{"compound": "La2Ni2Sn", "space_group": "Immm", "system": "on the lattice of La2Pd2Sn", "method": "GGA-PBEsol", "density of electronic states g(E) within roughly 0.2 eV on either side of the Fermi level [states/eV per atom]": 0.558, "intraband plasma frequency ω_p (isotropic average) [eV]": 2.571, "ρ_0λ averaged over transport directions [10⁻¹⁶ Ω m²]": 29.14}
{"compound": "tetragonal CsCuC2", "space_group": "No. 123", "method": "rev-vdW-DF2", "G_VRH [GPa]": 13.02, "E_VRH [GPa]": 33.97, "c11 [GPa]": 25.38, "c12 [GPa]": 14.88, "c13 [GPa]": 0.22}
{"compound": "orthorhombic ordered RhCd0.5Hg1.5", "space_group": "No. 65", "system": "uniaxially strained by -1.5% along [010]", "method": "HISS+SOC", "average volume per atom [A^3/atom]": 17.6}
{"compound": "triclinic Zn4Sn3GeN8", "space_group": "No. 1", "system": "under 5 GPa pressure", "method": "HSE", "calculated band-gap energy [eV]": 1.89}
{"compound": "rhombohedral KMg4Sb3", "space_group": "No. 166", "method": "WC", "frequency of the lowest Γ-point optical mode (negative values denote imaginary frequencies) [cm-1]": 49.65}
{"compound": "trigonal InB3P3As", "space_group": "No. 156", "method": "GGA-PBEsol", "E_f [eV per atom]": -0.04}
{"compound": "LiZrRhSn", "space_group": "F-43m", "method": "PBEsol+DMFT", "maximum long-time d-shell magnetic moment in the paramagnetic phase [μB]": 0.000, "maximum equal-time d-shell moment [μB]": 1.187}
{"compound": "tetragonal MnCo3Ga4", "space_group": "No. 123", "method": "r²SCAN", "remark": "doubtful: the cells may be in different spin or electronic states, so their differences needn't come from the stated change", "frequency of the lowest Γ-point optical mode (negative values denote imaginary frequencies) [cm-1]": 85.96}
{"compound": "K2NiF4-type Ca2SiO4", "space_group": "I4/mmm", "method": "WC", "calculated minimum direct band gap [eV]": 5.052}
{"compound": "tetragonal InGa2Sb3", "space_group": "No. 119", "system": "under 3 GPa pressure", "method": "SCAN+rVV10", "average volume per atom [A^3/atom]": 28.8}
{"compound": "tetragonal LaCoBN", "space_group": "No. 129", "method": "HSE", "calculated band-gap energy [eV]": 0.00}
{"compound": "VAu3", "space_group": "P4/nmm", "method": "HSE", "average volume per atom [A^3/atom]": 16.5}
{"compound": "tetragonal Cd4SSe2Te", "space_group": "No. 115", "system": "under 2 GPa pressure", "method": "Stillinger-Weber (force field)", "frequency of the lowest Γ-point optical mode (negative values denote imaginary frequencies) [cm-1]": 62.55}
{"compound": "Mo3NbN4", "space_group": "I4/mmm", "method": "r²SCAN", "average volume per atom [A^3/atom]": 10.3}
{"compound": "hexagonal Zr3C2Si", "space_group": "No. 194", "method": "GGA-PBEsol", "average volume per atom [A^3/atom]": 14.8}
{"compound": "Pd7Pb", "space_group": "I4/mmm", "method": "GGA-PBEsol", "E_f [eV per atom]": -0.14}